Simulation summary

the reaction MoBr4(g) + 6 Si2Cl6(g) → MoSi2(s) + 4 SiBrCl3(g) + 6 SiCl4(g) by RPBE//rev-vdW-DF2 (remark: this method missed its lab check, putting depositions too far uphill) => reaction energy (electronic) -3.64 eV, reaction free energy at 200 °C with each gas at 1 bar -5.23 eV, reaction free energy at 300 °C with each gas at 1 bar -5.51 eV, reaction free energy at 400 °C with each gas at 1 bar -5.79 eV
reaction ZrBr4(g) + 13/6 [AlI3]2(g) + 13/2 H2(g) → ZrAl3(s) + 4/3 AlBr3(g) + 13 HI(g) by rev-vdW-DF2 (remark: this method missed its lab check, putting depositions too far uphill) => reaction energy (electronic) 13.52 eV, reaction free energy at 200 °C with each gas at 1 bar 9.76 eV, reaction free energy at 300 °C with each gas at 1 bar 9.08 eV, reaction free energy at 400 °C with each gas at 1 bar 8.41 eV
reaction Ti(CH3)Cl3(g) + 7/2 SiH3CH3(g) → TiSi2(s) + 3/2 SiCl2(g) + 3 H2(g) + 9/2 CH4(g) by rev-vdW-DF2 (remark: this method missed its lab check, putting depositions too far uphill) => reaction energy (electronic) -0.30 eV, reaction free energy at 200 °C with each gas at 1 bar -2.46 eV, reaction free energy at 300 °C with each gas at 1 bar -2.92 eV, reaction free energy at 400 °C with each gas at 1 bar -3.38 eV
the reaction Sc(Me-amd)3(g) + 1/2 Si2H6(g) → ScSi(s) + 3 C2H4(g) + 6 HCN(g) + 6 H2(g), Me-amd: N,N'-dimethylacetamidinate by optB88-vdW//rev-vdW-DF2 (remark: this method missed its lab check, putting depositions too far uphill) => reaction energy (electronic) 14.16 eV, reaction free energy at 200 °C with each gas at 1 bar 3.39 eV, reaction free energy at 300 °C with each gas at 1 bar 1.50 eV, reaction free energy at 400 °C with each gas at 1 bar -0.39 eV